First-principles data

r²SCAN+rVV10 predicts that the (100) surface of Fe3Pt4Ni2 (C2/m) (3.9 Å film) has an average DOS within approximately ±0.2 eV of the Fermi level of 0.698 states/eV per atom and a spin polarization around the Fermi energy of -57.62 %.
r²SCAN predicts that LaRhGe(11-20) (P63/mmc, no. 194) (6.4 Å thick film) has an average DOS within approximately ±0.2 eV of the Fermi level of 0.962 states/eV per atom.
r²SCAN gives MgPt2Al(1 0 0) (I4/mmm, no. 139) (6.1 Å thick film) an average DOS within approximately ±0.2 eV of the Fermi level of 0.387 states/eV per atom.
LDA predicts that LaNiSi2(11-20) (R-3m, no. 166) (7.8 Å thick film) has an average DOS within approximately ±0.2 eV of the Fermi level of 0.430 states/eV per atom.
LDA (VWN) predicts that Ta4Mo(1 0 0) (I4/m, no. 87) (18.2 Å thick film) has an average DOS within approximately ±0.2 eV of the Fermi level of 1.024 states/eV per atom.
HSE06 predicts that PtPd5GeSi2(0 1 0) (Amm2, no. 38) (5.6 Å thick film) has an average DOS within approximately ±0.2 eV of the Fermi level of 0.150 states/eV per atom.
HSE06 predicts that 9R Li (R-3m) has an average DOS within approximately ±0.2 eV of the Fermi level of 0.404 states/eV per atom and an average Fermi velocity of 9.407 10⁵ m/s.
PBEsol gives the (100) surface of Zr3Al2 (P42/mnm) (3.8 Å film) an average DOS within approximately ±0.2 eV of the Fermi level of 1.442 states/eV per atom.
rVV10 gives the (001) surface of FePt2 (I4/mmm) (11.3 Å film) an average DOS within approximately ±0.2 eV of the Fermi level of 0.870 states/eV per atom, a spin polarization around the Fermi energy of -24.82 % and a maximum atom-resolved spin moment of 2.929 μ_B.
PBEsol predicts that a film, in (001) orientation, of Rh2Ni3 (~13 Å thick ({110} of the parent cubic lattice), outermost Ni replaced by Pt) (remark: doubtful) has an average DOS within approximately ±0.2 eV of the Fermi level of 1.753 states/eV per atom and a maximum atom-resolved spin moment of 0.650 μ_B.
LDA predicts that Sc2HfCu(1 1 0) (P4/mmm, no. 123) (6.7 Å thick film) has an average DOS within approximately ±0.2 eV of the Fermi level of 1.325 states/eV per atom.
r²SCAN predicts that a film, in (110) orientation, of Zr2PdAl (ca. 11 Å thick) has an average DOS within approximately ±0.2 eV of the Fermi level of 0.685 states/eV per atom.